Simulation summary

compound & symmetry & theory & energy of formation [eV per atom] \\
\hline
Rb$_2$PdAuO$_4$ & Amm2 & r²SCAN & -0.91 \\
Y$_3$Mg$_2$In$_4$ & C2/m & r²SCAN & -0.51 \\
C$_4$H$_6$O$_3$ & P2$_1$/c & r2SCAN+rVV10 & -0.51 \\
PdPtAu$_2$ & P4/mmm & r²SCAN & -0.01 \\
C16H40Br6Mg4O5 & I-4 & r2SCAN+rVV10 & -0.54 \\
Sc$_6$AgAu$_5$ & Cmmm & r²SCAN & -0.77 \\
FeCo$_3$Ga$_2$ & P4/mmm & r²SCAN & -0.21 \\
Ba$_5$Pt$_2$GaO$_{11}$ & Pnma & r²SCAN & -2.15 \\
Y$_2$AuZn$_4$Al$_3$ & P-4m2 & r²SCAN & -0.46 \\
LiAgTe & F-43m & r²SCAN & -0.60 \\
CsAsO$_3$ & P2$_1$/c & r²SCAN & -1.67 \\
Fr$_2$LiVS$_4$ & Fddd & r2SCAN+rVV10 & -1.39 \\
K2LaNb6Cl18 & R-3 & r²SCAN & -1.82 \\
HfZrAs & Pnma & r²SCAN & -0.97 \\
C$_{10}$H$_8$Br$_2$CdI$_2$N$_2$ & P2$_1$/c & r2SCAN+rVV10 & -0.07 \\
VW2Ir3 & Pmmm & r²SCAN & -0.38 \\
Cu$_4$Ag$_3$ & C2/m & r²SCAN & 0.08 \\
TlCuInF$_6$ & Imma & r²SCAN & -2.28 \\
PdPtBr$_6$ & P-31m & r2SCAN+rVV10 & -0.31 \\
Tl$_5$I$_4$Br & Immm & r2SCAN+rVV10 & -0.74 \\
YScInGa & F-43m & r²SCAN & -0.55 \\
CaZrIr$_2$Al & I-4m2 & r²SCAN & -0.81 \\
Cs6ICl5 & C2/m & r2SCAN+rVV10 & -2.20 \\
NaCoPu$_2$O$_8$ & Cmmm & r²SCAN & -2.21 \\
Mg$_2$PdPt$_3$Si$_4$ & P-4m2 & r²SCAN & -0.62 \\
YCoC$_2$ & Cmcm & r²SCAN & -0.35 \\
CaCu5-type ThIr$_5$ & - & r²SCAN & -0.46 \\
CaY$_2$ZrAs$_4$ & P2/m & r²SCAN & -1.56 \\
Cs3Tl3VI8 & R-3m & r2SCAN+U+rVV10 & -1.09 \\
Ta$_4$Nb$_2$C$_3$As$_3$ & C2/c & r²SCAN & -0.70 \\
AgCrPuO$_6$ & P-31c & r2SCAN+U & -1.78 \\
monoclinic La2NiPtN & #11 & r²SCAN & -1.04 \\